* CaSiN2 (P212121): r²SCAN B_0 141 GPa
* BaLuGaTaN3 (Cmcm): r²SCAN B_0 97 GPa